First-principles data

[DFT-r2SCAN] hexagonal RbSc₁₅O₄ [P6̄m2]: decomposition energy ΔEd (compound minus competing phases) = 67 meV/atom, DOS at the Fermi level = 0.51 per eV per atom
[DFT-r2SCAN] trigonal Ag₂ScS₂Cl [P3̄m1]: total magnetic moment per atom = 0.0 μ_B/atom
[the study of adsorption in the RPA (on RPBE's orbitals and r2SCAN+rVV10's structures)] tetragonal ThGeS₄(1 0 1) [I4₁/a], sites: 1: RPA adsorption energy of CO = -0.61 eV
[DFT-HSE06] W14O41(O2) [P-1]: calculated minimum direct energy gap = 1.56 eV
[an estimate of Ce³⁺'s light (r2SCAN+U ΔSCF and a learned potential's force constants, scaled to measurement)] Li2SrCaCuPN4 [P21]: estimated Eem (Ce³⁺, 5d→4f) = 1.20 eV
[r2SCAN+U] orthorhombic NaV₂O₄ [Pmmn] (remark: the magnetic order is undecided): maximum atomic magnetic moment μ_max = 1.37 μ_B, saturation magnetisation μ_0M_s = 0.42 T, energetic preference for ferromagnetism over the lowest-lying alternative ordering = 0.0 meV per magnetic atom
[DFT-r2SCAN] rhombohedral CuNbO₃ [R3̄]: ρ_calc = 5.97 g/cm3, decomposition energy ΔEd (compound minus competing phases) = 106 meV/atom, energy of cohesion = 5.84 eV atom⁻¹
[r2SCAN+rVV10] Hf2Pt2SnGe [P-4m2]: volume = 20 Å^3/atom